Ca2Li8As3P (space group Pm) / GGA-PBEsol / density ρ: 2.665 g/cm^3 / mean nearest-neighbour (NN) spacing: 2.604 angstrom / cell length a: 7.462 angstrom / unit-cell parameter b: 4.309 angstrom / cell parameter along the c axis: 7.983 angstrom / lattice angle β of the conventional cell: 108.2 degrees
CaSO (space group Imm2, #44) / HSE / density ρ: 2.659 g/cm^3 / mean nearest-neighbour (NN) spacing: 1.877 angstrom / nearest-neighbor distance averaged over O atoms: 1.668 angstrom / nearest-neighbor distance averaged over S atoms: 1.668 angstrom
BiAgCs<sub>2</sub>I<sub>4</sub>Br<sub>2</sub> (space group I4/mmm, #139) / r²SCAN / density ρ: 4.950 g/cm^3 / mean nearest-neighbour (NN) spacing: 3.166 angstrom / cell length a: 8.570 angstrom / cell parameter along the c axis: 11.42 angstrom / average distance between Br and its 2 nearest neighbours: 2.855 angstrom / average distance between I and its 2 nearest neighbours: 3.030 angstrom
PdNi<sub>4</sub>Ir<sub>4</sub> (space group I4/mmm, #139) / r²SCAN / density ρ: 15.92 g/cm^3 / mean nearest-neighbour (NN) spacing: 2.563 angstrom / cell length a: 7.836 angstrom / cell parameter along the c axis: 3.771 angstrom / average distance between Ni and its 12 nearest neighbours: 2.615 angstrom / average distance between Pd and its 12 nearest neighbours: 2.666 angstrom
Hg<sub>4</sub>Cd<sub>3</sub>ZnTe<sub>8</sub> (space group Cm, #8) / GGA-PBEsol / density ρ: 6.848 g/cm^3 / mean nearest-neighbour (NN) spacing: 2.771 angstrom / cell length a: 30.98 angstrom / unit-cell parameter b: 4.561 angstrom / cell parameter along the c axis: 7.901 angstrom / lattice angle β of the conventional cell: 104.8 degrees
Cu<sub>2</sub>La<sub>2</sub>AsP (space group C2/m, #12) / r²SCAN / density ρ: 6.822 g/cm^3 / mean nearest-neighbour (NN) spacing: 2.598 angstrom / cell length a: 18.60 angstrom / unit-cell parameter b: 4.082 angstrom / cell parameter along the c axis: 7.085 angstrom / lattice angle β of the conventional cell: 112.4 degrees
SnSc<sub>6</sub>Mg (space group P-6m2, #187) / r²SCAN / density ρ: 3.657 g/cm^3 / mean nearest-neighbour (NN) spacing: 3.180 angstrom / cell length a: 6.458 angstrom / cell parameter along the c axis: 5.190 angstrom / average distance between Sc and its 12 nearest neighbours: 3.214 angstrom
AlGaSi₂O₆ (space group P31m, #157) / HSE / density ρ: 3.642 g/cm^3 / mean nearest-neighbour (NN) spacing: 1.790 angstrom / cell length a: 4.628 angstrom / cell parameter along the c axis: 6.117 angstrom / average distance between Ga and its 3 nearest neighbours: 1.949 angstrom / average distance between Al and its 3 nearest neighbours: 1.806 angstrom
Rb<sub>4</sub>GeO<sub>4</sub> (space group P-1, #2) / r²SCAN / density ρ: 4.169 g/cm^3 / mean nearest-neighbour (NN) spacing: 2.212 angstrom / cell length a: 6.892 angstrom / unit-cell parameter b: 7.019 angstrom / cell parameter along the c axis: 9.368 angstrom / average distance between Ge and its 4 nearest neighbours: 1.786 angstrom
PbCGe<sub>2</sub>Si<sub>6</sub> (space group Cm, #8) / r²SCAN / density ρ: 4.516 g/cm^3 / mean nearest-neighbour (NN) spacing: 2.225 angstrom / cell length a: 20.05 angstrom / unit-cell parameter b: 3.785 angstrom / cell parameter along the c axis: 5.358 angstrom / lattice angle β of the conventional cell: 105.4 degrees
Ga<sub>2</sub>Ni<sub>12</sub>MoV (space group I4/mmm, #139) / r²SCAN / density ρ: 9.226 g/cm^3 / mean nearest-neighbour (NN) spacing: 2.488 angstrom / cell length a: 5.020 angstrom / cell parameter along the c axis: 14.15 angstrom / average distance between Ga and its 12 nearest neighbours: 2.519 angstrom
AuAgK<sub>2</sub>C<sub>4</sub> (space group Pmmm, #47) / HSE / density ρ: 3.424 g/cm^3 / mean nearest-neighbour (NN) spacing: 1.934 angstrom / average distance between Ag and its 2 nearest neighbours: 2.011 angstrom / average distance between Au and its 2 nearest neighbours: 1.963 angstrom
Hf<sub>2</sub>ZrSe (space group Cmcm, #63) / r²SCAN / density ρ: 10.81 g/cm^3 / mean nearest-neighbour (NN) spacing: 2.766 angstrom / cell length a: 3.644 angstrom / unit-cell parameter b: 10.26 angstrom / cell parameter along the c axis: 8.663 angstrom / average distance between Se and its 9 nearest neighbours: 2.817 angstrom
ordered BaTe<sub>0.5</sub>Se<sub>0.5</sub> (space group P4/mmm, #123) / HSE / density ρ: 5.773 g/cm^3 / mean nearest-neighbour (NN) spacing: 3.556 angstrom / average distance between Te and its 8 nearest neighbours: 3.556 angstrom / average distance between Se and its 8 nearest neighbours: 3.556 angstrom
Hg₄Zn₄TeSSe₆ (space group Pm) / r²SCAN / density ρ: 6.710 g/cm^3 / mean nearest-neighbour (NN) spacing: 2.516 angstrom / cell length a: 7.240 angstrom / unit-cell parameter b: 4.178 angstrom / cell parameter along the c axis: 14.09 angstrom / lattice angle β of the conventional cell: 99.78 degrees
La<sub>2</sub>O<sub>3</sub> (space group Pnma, #62) / HSE / density ρ: 6.858 g/cm^3 / mean nearest-neighbour (NN) spacing: 2.402 angstrom / cell length a: 6.287 angstrom / unit-cell parameter b: 3.588 angstrom / cell parameter along the c axis: 13.99 angstrom / average distance between La and its 7 nearest neighbours: 2.558 angstrom; vs expt.: La2O3 (hexagonal, P-3m1): density = 6.51 g/cm³ (X-ray)